Crystal & Case & Method & Remark & Cl–Pd(surf) bond length [angstrom] & Perpendicular height above the outermost heavy atom of the adsorbate-free substrate [angstrom] \\
\hline
bare Pd(111) & Cl atom (bonded to 3 Pd of the surface) of the adsorbed product of the step TiCl4 → TiCl3* + Cl*, coverage 0.95 per nm² & r2SCAN+rVV10 & the product may have lower forms & 2.44 & 1.8 \\